Calculated properties

* Pt₈GaAl₂ [Immm]: r²SCAN ε_1 at 633 nm -4.2, absorptive part ε_2 of the complex permittivity for 633 nm light 26
* Sc₃Pd₄Sn₄ [Immm]: r²SCAN ε_1 at 633 nm 3.6, absorptive part ε_2 of the complex permittivity for 633 nm light 21
* Au₂CuAl [Cm]: r²SCAN ε_1 at 633 nm -14, absorptive part ε_2 of the complex permittivity for 633 nm light 15
* La₅Cu₂Ag₅ [C2/m]: r²SCAN ε_1 at 633 nm -9.4, absorptive part ε_2 of the complex permittivity for 633 nm light 9.9
* Lu₅In₃ [P6₃/mcm]: r²SCAN ε_1 at 633 nm -2.7, absorptive part ε_2 of the complex permittivity for 633 nm light 19
* Y2Ta3Si4 [P21/c]: r²SCAN ε_1 at 633 nm 4.6, absorptive part ε_2 of the complex permittivity for 633 nm light 19
* La₂Pt₂Zn [P4/mbm]: r²SCAN ε_1 at 633 nm -3.7, absorptive part ε_2 of the complex permittivity for 633 nm light 14
* Ca₃PdSi₃ [Cmcm]: r²SCAN ε_1 at 633 nm 1.6, absorptive part ε_2 of the complex permittivity for 633 nm light 16
* Nb₂IrSi₂ [C2/m]: r²SCAN ε_1 at 633 nm 7.1, absorptive part ε_2 of the complex permittivity for 633 nm light 27
* VMo₂ [Cmcm]: r²SCAN ε_1 at 633 nm -1.2, absorptive part ε_2 of the complex permittivity for 633 nm light 29
* La₂Ag₃Al₄Sn [P4̄m2]: r²SCAN ε_1 at 633 nm -3.0, absorptive part ε_2 of the complex permittivity for 633 nm light 23
* Sc₂Pt₂Al₃Si [Cm]: r²SCAN ε_1 at 633 nm 1.3, absorptive part ε_2 of the complex permittivity for 633 nm light 22